We ran r²SCAN-D4//ωB97X-D3(BJ) on gaseous Ag(allyl) (name: (allyl)silver) (remark: not checked against measurements) and found that its vertical ionization potential is 7.47 eV, its adiabatic ionization energy (AIE) is 7.09 eV, its vertical electron affinity is 0.76 eV, its adiabatic electron affinity is 0.88 eV and its anion VDE is 0.89 eV. When gaseous NiO2 (name: nickel dioxide) is calculated with ωB97M-V//ωB97X-D3(BJ) (remark: not checked against measurements; a ground state's spin is unsure), the vertical ionization potential is 11.00 eV. We ran CCSD(T)//ωB97X-D3(BJ) on gaseous [InH3]2 (name: indium trihydride dimer) (remark: not checked against measurements) and found that its vertical ionization potential is 10.66 eV, its ionization energy (adiabatic, cation in loosely held pieces) is 7.88 eV, its EA_ad (rearranged anion structure) is 0.94 eV and its anion vertical detachment energy (after anion rearrangement) is 3.07 eV. When gaseous Ta(O)H(OiPr)2 (name: hydridodiisopropoxooxotantalum) is calculated with r²SCAN-D4//ωB97X-D3(BJ) (remark: not checked against measurements), the vertical ionization potential is 9.52 eV and the IP_ad (cation rearranges during geometry optimization) is 7.26 eV. We ran CCSD(T)//ωB97X-D3(BJ) on gaseous TeBr3 (name: tellurium tribromide) (remark: not checked against measurements) and found that its vertical ionization potential is 8.57 eV, its adiabatic ionization energy (AIE) is 7.51 eV, its vertical electron affinity is 3.01 eV, its adiabatic electron affinity is 3.84 eV and its anion VDE is 3.97 eV. When gaseous ZrO2 (name: zirconium dioxide) is calculated with CCSD(T)//ωB97X-D3(BJ) (remark: not checked against measurements), the vertical ionization potential is 9.22 eV, the vertical electron affinity is 1.55 eV, the adiabatic electron affinity is 1.66 eV and the anion VDE is 1.66 eV. We ran CCSD(T)//ωB97X-D3(BJ) on gaseous BCl3 (name: boron trichloride) and found that its vertical ionization potential is 11.77 eV and its adiabatic ionization energy (AIE) is 11.54 eV. We ran PBE0-D3(BJ)//ωB97X-D3(BJ) on gaseous AlHBr (name: bromohydridoaluminium) (remark: not checked against measurements) and found that its vertical ionization potential is 8.26 eV, its vertical electron affinity is 1.15 eV, its adiabatic electron affinity is 1.61 eV and its anion VDE is 1.98 eV. When gaseous Ge(vinyl)4 (name: tetravinylgermane) is calculated with ωB97M-V//ωB97X-D3(BJ) (remark: not checked against measurements), the vertical ionization potential is 9.56 eV and the IP_ad (cation rearranges during geometry optimization) is 8.02 eV. When gaseous TaI5 (name: tantalum pentaiodide) is calculated with CCSD(T)//ωB97X-D3(BJ) (remark: not checked against measurements; includes a large, rough spin-orbit shift), the vertical ionization potential is 8.56 eV. When gaseous NiCl(OH) (name: chloro(hydroxo)nickel) is calculated with r²SCAN-D4//ωB97X-D3(BJ) (remark: not checked against measurements), the vertical ionization potential is 10.33 eV, the adiabatic ionization energy (AIE) is 10.29 eV, the vertical electron affinity is 1.87 eV, the adiabatic electron affinity is 2.05 eV and the anion VDE is 2.29 eV. We ran ωB97M-V//ωB97X-D3(BJ) on gaseous Fe(CO)2(NO) (name: dicarbonyl(nitrosyl)iron) (remark: not checked against measurements; spin-contaminated) and found that its vertical ionization potential is 7.64 eV, its adiabatic ionization energy (AIE) is 7.09 eV and its vertical electron affinity is 1.30 eV. When gaseous ZrOI2 (name: diiodooxozirconium) is calculated with r²SCAN-D4//ωB97X-D3(BJ) (remark: not checked against measurements), the vertical ionization potential is 9.36 eV, the adiabatic ionization energy (AIE) is 9.05 eV and the adiabatic electron affinity is 2.34 eV. When gaseous Rh(OH)3 (name: trihydroxorhodium) is calculated with B2GP-PLYP-D3(BJ)//ωB97X-D3(BJ) (remark: not checked against measurements), the vertical ionization potential is 9.19 eV, the adiabatic ionization energy (AIE) is 9.01 eV, the vertical electron affinity is 0.75 eV, the adiabatic electron affinity is 1.90 eV and the anion VDE is 2.86 eV. We ran ωB97M-V//ωB97X-D3(BJ) on gaseous CCl2 (name: dichloromethylene) and found that its vertical ionization potential is 10.02 eV, its adiabatic ionization energy (AIE) is 9.16 eV and its adiabatic electron affinity is 1.53 eV. When gaseous SiH3(OMe) (name: methoxysilane) is calculated with r²SCAN-D4//ωB97X-D3(BJ) (remark: not checked against measurements), the vertical ionization potential is 10.26 eV and the adiabatic ionization energy (AIE) is 9.82 eV. We ran CCSD(T)//ωB97X-D3(BJ) on gaseous Y(SiH3)3 (name: tris(silyl)yttrium) (remark: not checked against measurements) and found that its vertical ionization potential is 8.58 eV, its IP_ad (cation rearranges during geometry optimization) is 6.62 eV, its vertical electron affinity is 1.58 eV, its adiabatic electron affinity is 1.81 eV and its anion VDE is 1.90 eV. We ran B2GP-PLYP-D3(BJ)//ωB97X-D3(BJ) on gaseous HfCl3I (name: trichloroiodohafnium) (remark: not checked against measurements) and found that its vertical ionization potential is 10.20 eV, its adiabatic ionization energy (AIE) is 9.89 eV and its adiabatic electron affinity is 1.17 eV. When gaseous [AlBr3]2 (name: aluminium tribromide dimer) is calculated with r²SCAN-D4//ωB97X-D3(BJ) (remark: this method's mean absolute error is over its lab check's limit), the vertical ionization potential is 9.63 eV. We ran CCSD(T)//ωB97X-D3(BJ) on gaseous HfCp(NH2) (name: amido(cyclopentadienyl)hafnium) (remark: not checked against measurements) and found that its vertical ionization potential is 6.26 eV, its adiabatic ionization energy (AIE) is 6.02 eV, its vertical electron affinity is 0.35 eV, its adiabatic electron affinity is 0.42 eV and its anion VDE is 0.43 eV. We ran B2GP-PLYP-D3(BJ)//ωB97X-D3(BJ) on gaseous P(tBu) (name: (tert-butyl)phosphorus) (remark: not checked against measurements) and found that its vertical ionization potential is 8.64 eV, its IP_ad (cation rearranges during geometry optimization) is 7.17 eV, its vertical electron affinity is 0.65 eV, its adiabatic electron affinity is 0.76 eV and its anion VDE is 0.76 eV. We ran CCSD(T)//ωB97X-D3(BJ) on gaseous SiF(NH2) (name: amidofluorosilicon) (remark: not checked against measurements) and found that its vertical ionization potential is 9.82 eV and its adiabatic ionization energy (AIE) is 9.35 eV. When gaseous IrMeF2 (name: difluoro(methyl)iridium) is calculated with r²SCAN-D4//ωB97X-D3(BJ) (remark: not checked against measurements), the vertical ionization potential is 9.70 eV, the adiabatic ionization energy (AIE) is 9.64 eV, the vertical electron affinity is 1.67 eV, the adiabatic electron affinity is 2.00 eV and the anion VDE is 2.25 eV. When gaseous PtOF2 (name: difluorooxoplatinum) is calculated with B2GP-PLYP-D3(BJ)//ωB97X-D3(BJ) (remark: not checked against measurements), the vertical ionization potential is 11.72 eV, the adiabatic ionization energy (AIE) is 10.82 eV, the vertical electron affinity is 3.31 eV, the adiabatic electron affinity is 3.85 eV and the anion VDE is 4.34 eV.